| compound | system | functional | remark | result |
|---|---|---|---|---|
| NH2/NH-terminated β-Si3N4(0001) (6.0 NH2/nm², 6.0 NH/nm²) | etch step (*N)2(*NH)SiCl + HF(g) → (*N)2SiClF···*NH2 (HF adding across the Si-N back bond (to *NH)), 1.50 nm² surface cell | transition-state theory on RPBE//r²SCAN+rVV10 | r2SCAN+rVV10 missed its lab check on barriers; a higher saddle may lie on the way | log10(k/s⁻¹) for barrier crossing from the adsorbed state at 25 °C -19.8; log10(k/s⁻¹) for barrier crossing from the adsorbed state at 250 °C -6.0; log10(k/s⁻¹) for barrier crossing from the adsorbed state at 600 °C 1.4 |
| GaAs (001) (beta2(2x4) reconstruction, otherwise clean) | reaction SH* → S* + H* (decomposition of an adsorbed fragment; the group's H moves to a surface As atom that is three or more bonds from its site, and its S atom bonds to a surface Ga atom that is two bonds from its site) at a threefold atom at the trench's edge and the dimer atom that it bears (Ga-SH and As-H), 2.55 nm² surface cell | transition-state theory on rev-vdW-DF2//r²SCAN+rVV10 | r2SCAN+rVV10 missed its lab check on barriers | log₁₀ of the first-order rate constant for barrier crossing at 400 °C, in s⁻¹ 5.8; log₁₀ of the first-order rate constant for barrier crossing at 550 °C, in s⁻¹ 6.8; log₁₀ of the first-order rate constant for barrier crossing at 700 °C, in s⁻¹ 7.6 |